We ran r²SCAN with HSE06 band edges on F substituting for O (F_O) in MgPdPt₂O₆ (space group Cmmm) (on the 4j site with fractional coordinates 0, 0.15, 0.5) (remark: further charges may be stable) and found that its zero phonon line (hole capture at charge 0) is 1.37 eV, its relaxation energy (hole capture at charge 0) is 0.53 eV, its mean phonon energy (hole capture at charge 0) is 45 meV, its lower bound on the Huang Rhys factor (hole capture at charge 0) is 11.7, its classical barrier to nonradiative capture (hole capture at charge 0) is 0.33 eV and its emission peak if radiative (hole capture at charge 0) is 0.84 eV.

We ran HSE06 on Mg substituting for Cu (Mg_Cu) in Cu₂Al₂Te₃Se (space group C2) and found that its transition level above valence band (+1/-1) is 1.90 eV and its transition level below conduction band (+1/-1) is 0.15 eV.

When a neutral Ti vacancy (V_Ti) in In₂TiO₅ (space group Pnma) (under titanium-rich conditions) is calculated with r²SCAN, the change of net moment is 0.0 μB.

We ran HSE06 on the (102) surface of Zn3MnSe4 (space group I-42m) (ending in Zn3MnSe4 over Zn3MnSe4, from the bulk band edges) and found that its electron affinity is 3.77 eV.

We ran r²SCAN on the (101) surface plane of Ca₂Pt₄Ga₃Al (space group P4̄m2) (outermost layer half a plane of Ca, subsurface PtAl) and found that its work function is 3.28 eV.

When Li substituting for Mg (Li_Mg) in Mg₆ZrO₈ (space group Fm3̄m) is calculated with DD-RSH-CAM (remark: further charges may be stable; The perfect crystal gains by a distortion that a defect or a carrier set off in another calculation, so it is probably unstable at 0 K, and these numbers are for the undistorted form), the transition level above valence band (+1/0) is 1.49 eV, the transition level below conduction band (+1/0) is 6.64 eV, the transition level above valence band (0/-1) is 1.95 eV and the transition level below conduction band (0/-1) is 6.17 eV.

We ran r²SCAN on the (101̄1) surface plane of Ca₂MnPt₃ (space group R3̄m) (outermost layer half a plane of Pt, subsurface Ca) and found that its moment within spheres of topmost atoms (Mn) is 4.00 μB.

We ran r²SCAN+rVV10 on the (111) surface plane of La₃MgO (space group Pm3̄m) (outermost layer half a plane of O, subsurface La₃Mg) and found that its work function is 3.27 eV.

We ran r²SCAN with HSE06 band edges on F vacancy in BaGeOF4 (space group Pbcm) (site 8e at 0.32 0.58 0.52, in the growth that favours it most) (remark: further charges may be stable) and found that its formation energy with Fermi level in mid gap is 0.65 eV.

When a neutral Li vacancy (V_Li) in beta-Li₃PO₄ (space group Pmn2₁) (lattice site 2a (0 0.16 0), μ_Li at the Li-rich limit) is calculated with r²SCAN, the defect formation energy is 5.75 eV.

We ran r²SCAN on diffusion of interstitial Na in α-quartz SiO₂ (+1 charge state) and found that its migration barrier (along [0 0 1]) is 0.12 eV and its upper bound on the migration barrier (in all three dimensions) is 0.95 eV.

When a dilute Ca dopant in epsilon-Cu₃Sn (space group Pmmn) is calculated with r²SCAN (remark: it replaces Sn), the heat of solution at saturation is 1.79 eV and the change of volume is 7.8 Å³ per solute atom.

We ran r²SCAN on the (011̄2) surface plane of Co₃Sn₂S₂ (space group R3̄m) (outermost layer CoSn₂, subsurface S and, on the other side, outermost layer S, subsurface 2 Co) and found that its mean surface energy is 0.97 J/m² and its mean tensile surface stress averaged over directions is 0.3 N/m.

When a neutral vanadium vacancy (Vac_V) in ZrV₂O₇ (space group Pa3̄) (under vanadium-rich conditions) is calculated with r²SCAN, the unrelaxed formation energy is 18.04 eV and the change of net moment is 1 μB.

When the (302̄) surface plane of La₄IrO₇ (space group C2/m) (outermost layer 2 O (out of La₂IrO₇), subsurface La, La₂IrO₅ (out of La₂IrO₇) and La) is calculated with r²SCAN, the tensile surface stress averaged over directions is 0.9 N/m.

We ran HSE06 on the (021) surface plane of ordered Mg₀.₁₂₅Zn₀.₈₇₅O (space group Cm) (outermost layer Zn₄O₄, subsurface MgZn₃O₄, from the bulk band edges) and found that its electron affinity is 4.24 eV.

We ran r²SCAN on the (001) surface of CrRh2Te4 (space group C2/m) (ending in Te over Rh) and found that its outer atoms move out from slab middle (Te) is -0.18 Å.

We ran r²SCAN with HSE06 band edges on O on Se's site in YCuOSe (space group P4/nmm) (in the growth that favours it most) (remark: further charges may be stable) and found that its formation energy with Fermi level at valence band top (charge 0) is 2.19 eV, its formation energy with Fermi level at valence band top (charge -1) is 3.76 eV and its formation energy with Fermi level at valence band top (charge -2) is 5.18 eV.

We ran r²SCAN on the (101) surface plane of AgPdAuF₆ (space group P4₂nm) (outermost layer AuF, subsurface F, from the bulk band edges) and found that its ionization energy is 6.88 eV.

When the (001) surface plane of CuSn₂Sb₃ (space group Cc) (outermost layer Sb, subsurface 2 Sb and, on the other side, outermost layer Cu, subsurface 2 Sn) is calculated with r²SCAN+rVV10, the mean surface energy is 0.64 J/m² and the mean tensile surface stress averaged over directions is 0.9 N/m.

When Fe substituting for Ti (Fe_Ti) in α-TiNBr (space group Pmmn) is calculated with r²SCAN+rVV10 with HSE06 band edges (remark: further charges may be stable), the unpaired electrons (charge 0) is 4 and the unpaired electrons (charge -1) is 5.

We ran r²SCAN on a dilute Cu dopant in Nb₄Ni₂N (space group Fd3̄m) (remark: it replaces Ni; with a chemical potential of -0.68 eV for the replaced atom) and found that its heat of solution from its element is -0.32 eV.

We ran r²SCAN on a dilute Mn solute in MgNi2Sn (space group Fm-3m) (remark: it replaces Mg; with a chemical potential of -0.43 eV for the replaced atom) and found that its heat of solution from its element is -0.42 eV.

We ran r²SCAN on the (100) surface plane of orthorhombic Sr₂Ge (outermost layer Sr, subsurface Sr and 2 Ge) and found that its calculated gap at face is 0.33 eV.

When Cr substituting for Sn (Cr_Sn) in Ti₃Sn₇O₂₀ (space group Cmmm) (Wyckoff position 4l (0, 0.5, 0.1)) is calculated with r²SCAN with HSE06 band edges, the zero phonon line (electron capture at charge 0) is 1.97 eV, the relaxation energy (electron capture at charge 0) is 0.79 eV, the mean phonon energy (electron capture at charge 0) is 78 meV, the lower bound on the Huang Rhys factor (electron capture at charge 0) is 10.0, the classical barrier to nonradiative capture (electron capture at charge 0) is 0.44 eV and the emission peak if radiative (electron capture at charge 0) is 1.18 eV.

We ran r²SCAN+rVV10 with HSE06 band edges on P substituting for S (P_S) in cinnabar (HgS) (space group P3₂21) (growth conditions most conducive to defect formation) and found that its formation energy with Fermi level at valence band top (charge +3) is -0.43 eV, its formation energy with Fermi level at valence band top (charge +2) is -0.09 eV, its formation energy with Fermi level at valence band top (charge +1) is 0.38 eV, its formation energy with Fermi level at valence band top (charge 0) is 1.13 eV and its formation energy with Fermi level at valence band top (charge -1) is 1.98 eV.

When the (001) surface plane of cobaltite (CoAsS) (outermost layer S, subsurface Co, from the bulk band edges) is calculated with HSE06, the ionization energy is 5.59 eV.

We ran r²SCAN with HSE06 band edges on an O self-interstitial (Oᵢ) in K2NiF4-type Sr₂HfO₄ (growth conditions most conducive to defect formation) (remark: further charges may be stable; The perfect crystal gains by a distortion that a defect or a carrier set off in another calculation, so it is probably unstable at 0 K, and these numbers are for the undistorted form) and found that its formation energy with Fermi level in mid gap is 0.46 eV.

We ran r²SCAN+U on the (001) surface of Y2MgVO6 (space group P21/c) (ending in Y2O2 over 2 O, from the bulk band edges) and found that its electron affinity is 2.07 eV.

We ran HSE06 on interstitial Cu (Cuᵢ) in orthorhombic YF₃ (space group Pnma) (remark: further charges may be stable) and found that its emission width at 300 K (electron capture at charge +2) is 0.89 eV.

We ran HSE06 on a complex of Mg substituting for Cu and interstitial H (Mg_Cu–Hᵢ) in Cu₂O (space group Pn3̄m) (remark: the host may rearrange around Mg_Cu–H_i(+1); the host may rearrange around Mg_Cu–H_i(0)) and found that its transition level above valence band (+1/0) is 0.23 eV and its transition level below conduction band (+1/0) is 1.80 eV.

When AlCrCl6 (space group C2) is calculated with r²SCAN+U+rVV10, the layer net moment is 3 μB per formula unit, the layer thickness between outermost nuclei is 2.66 Å, the layer strain when freed is 0.0 %, the layer spacing in the crystal is 5.79 Å and the shortest contact between layers is 3.64 Å.